Simulation summary

| formula | method | valence offset (film less substrate) [eV] | conduction offset (film less substrate) [eV] |
|---|---|---|---|
| monoclinic HfO2(10-1)/Se(10-10) interface | r2SCAN+rVV10 with HSE06 band edges | -1.78 | 2.31 |